Calculated properties

Fe2Ir3 (space group R-3m) | PBEsol | bulk modulus 281 GPa
NaB6C (space group Amm2, no. 38) | r²SCAN | bulk modulus 192 GPa
ordered In0.75Ga0.25P0.75Sb0.25 (space group Amm2, no. 38) | r²SCAN | bulk modulus 64 GPa
Sb2S2Te (space group R-3m, no. 166) | PBEsol+D3 (remark: doubtful: it relaxed to a cell whose proportions differ from the given one's by over 8%) | bulk modulus 53 GPa
La3YCu4S4Te4 (space group P1, no. 1) | PBEsol | bulk modulus 70 GPa
SiSTe (space group P21/c) | PET-OMat-S+D3(BJ) (machine-learned potential) | bulk modulus 15 GPa
ordered Sn0.5Ge0.5Se0.5Te0.5 (space group Cc, no. 9) | MACE-MPA-0 (machine-learned potential) | bulk modulus 25 GPa
Fe4CoAl (space group P4/mmm, no. 123) | EAM (force field) (remark: doubtful: it relaxed to a cell whose proportions differ from the given one's by over 8%) | bulk modulus 155 GPa
ordered In0.2Al0.8Sb (space group I-4m2, no. 119) | PET-MAD-S 1.6 (machine-learned potential) | bulk modulus 49 GPa
Hf6Fe5Ni (space group Immm, no. 71) | PBEsol | bulk modulus 183 GPa
Cs2InBr2Cl3 (space group Fmm2, no. 42) | r²SCAN | bulk modulus 10 GPa
Ni4ZnAl (space group C2/m, no. 12) | PET-OMat-S (machine-learned potential) | bulk modulus 167 GPa
AgZnPS4 (space group I-4) | PBEsol | bulk modulus 41 GPa
TaWN (space group P31m, no. 157) | MACE-MPA-0 (machine-learned potential) | bulk modulus 267 GPa
BaCaPtAl (space group R3m) | PET-MAD-S 1.6 (machine-learned potential) | bulk modulus 33 GPa
Ta4Mo3Ir (space group Pmmm) | r²SCAN | bulk modulus 255 GPa
MoRh6Ga (space group P4/mmm, no. 123) | PET-MAD-S 1.6 (machine-learned potential) | bulk modulus 232 GPa
ordered CsMg0.5Cd0.5As (space group P-4m2, no. 115) | PBEsol | bulk modulus 21 GPa
HfPdNiAl (space group P-6m2, no. 187) | PBEsol | bulk modulus 168 GPa
Zr2Co2Al (space group P4/mbm, no. 127) | PBEsol | bulk modulus 154 GPa
Pt5Cu4 (space group I4/mmm, no. 139) | MACE-MPA-0 (machine-learned potential) | bulk modulus 193 GPa
Co3PtNi2 (space group C2/m, no. 12) | EAM (force field) | bulk modulus 184 GPa
ordered Sc0.2In0.4Al0.2Ga0.2N (space group Cm, no. 8) | PET-MAD-S 1.6+D3(BJ) (machine-learned potential) | bulk modulus 162 GPa
ZrRhZnIn (space group F-43m, no. 216) | PBEsol | bulk modulus 146 GPa